First-principles data

(101) surface of α-cristobalite SiO2 with 4.9 Q³ silanols per nm², reaction O-W(NtBu)2(NMe2)* + N2H4 → O-W(NtBu)2(NHNH2)* + HNMe2 (co-reactant's ligand exchange; following O-H* + W(NtBu)2(NMe2)2 → O-W(NtBu)2(NMe2)* + HNMe2; the grafted W is bonded to one O of the surface), calculated in a cell of 1.63 square nanometers by r²SCAN+rVV10 => energy of the slab's highest occupied state with respect to vacuum after reaction and desorption of any gaseous byproduct -5.76 eV, slab LUMO energy relative to vacuum after the reaction step (any gaseous product removed) -1.79 eV, shift in the cell's dipole toward the vacuum after the step and purge of any gaseous product, referenced to the pre-step surface 0.05 e Å
chlorine-terminated germanium (111) with one Ge-Cl bond per top-layer atom, etch step F(g) → F (on the site's own Ge), with none of the surface's bonds parted (the first reaction of F• near the Ge-Ge back bond of (*Ge)3GeCl), computational cell spanning 1.25 nm² in the surface plane by r²SCAN+rVV10 (remark: its k-points omit Γ, so the gap may be too wide) => highest occupied orbital energy of the initial slab on the absolute vacuum scale -6.28 eV, E_LUMO (slab, before reaction, vs. vacuum) -4.91 eV